Calculated properties

* SiH2Cl2 on F-passivated α-Al2O3(0001) with 5.1 terminal and 5.1 bridging F per nm², molecular adsorption, coverage 0.73 nm⁻²: RPBE-D3//r2SCAN+rVV10 (remark: not checked against measurements; at best metastable, as a reacted form is lower in r2SCAN+rVV10) energy of adsorption, negative when adsorption is favorable -0.26 eV
* HN(CH3)2 adsorbed on Al-terminated γ-TiAl(110) precovered with 17.5 Al per nm², in-plane cell area 1.37 nm²: RPBE//rev-vdW-DF2 (remark: the same calculation in rev-vdW-DF2 missed its lab check on clean surfaces) Ead (negative = bound) -0.46 eV, ΔE_ads relative to the clean surface (positive = weaker adsorption) 0.10 eV
* H2 adsorbed on Rh(111) precovered with 11.9 F per nm², 1.01 nm² cell: RPBE//rev-vdW-DF2 (remark: the same calculation in rev-vdW-DF2 missed its lab check on clean surfaces) Ead (negative = bound) 0.05 eV
* N2H4 adsorbed on Ru(0001) precovered with 2.0 CH2CHCHCH2 per nm², 1.02 nm² cell: optB88-vdW//rev-vdW-DF2 (remark: the same calculation in rev-vdW-DF2 missed its lab check on clean surfaces) Ead (negative = bound) -1.20 eV, ΔE_ads relative to the clean surface (positive = weaker adsorption) 0.48 eV